{"formula": "bare Ru(0001)", "case": "tetrakis(dimethylamido)hafnium adsorbed on a full inhibitor layer of iodoethane (bound by EtI → C2H4* + I* + ½ H2; 2.5 per nm²), less one molecule per cell,, 1.57 nm² cell, gas at 10 Pa", "xc": "transition-state theory on rev-vdW-DF2//r2SCAN+rVV10", "remark": "not checked against measurements; the inhibitors move aside, over an unknown barrier; with estimated vibrations", "log10 of the equilibrium fractional coverage by the intact molecule, ignoring reactions (250 °C)": -12.0}